| crystal | symmetry | functional | rigidity modulus [GPa] | E [GPa] | measured |
|---|---|---|---|---|---|
| aragonite CaCO3 | Pnma | DFT (r2SCAN) | 39 | 99 | shear modulus 39 GPa (aragonite), Young's modulus 92.6 GPa (aragonite) |
| copper(II) oxide (CuO) | C2/c | r2SCAN+U+rVV10 | 50 | 135 | - |